Computed values

Formula	Symmetry	System	Functional	Remark	Highest-frequency Γ mode without LO–TO splitting [cm-1]
Al5AsSb4	R3m	+0.75% shear strain between [0001] and [11-20]	hybrid DFT (HSE06)	without LO-TO splitting	363